{"formula": "w-aluminum nitride", "case": "manganese-for-aluminum substitution, charge 0, spin 2, about C3v symmetry, nucleus: Al with 4 N at 1.89 to 1.90 Å, 4.35 Å from the atom with the most spin, mean of 3 alike", "xc": "r2SCAN on HSE06 geometries", "remark": "the isotropic part lacks core polarization", "isotropic ²⁷Al hyperfine coupling a [MHz]": 0.04, "axial ²⁷Al hyperfine coupling b (A∥ = a + 2b) [MHz]": 0.25}
{"formula": "α-alumina", "sg": "No. 167", "case": "pair made of a zinc-for-aluminum substitution and a germanium-for-aluminum substitution, charge -1, spin 1/2, about C3 symmetry, nucleus: Al with 6 O at 1.85 to 2.00 Å, 3.56 Å from the atom with the most spin, mean of 3 alike", "xc": "DD-PBE0 on HSE06 geometries", "remark": "this charge is never the stable one; the isotropic part lacks core polarization", "isotropic ²⁷Al hyperfine coupling a [MHz]": 3.05, "axial ²⁷Al hyperfine coupling b (A∥ = a + 2b) [MHz]": 0.70}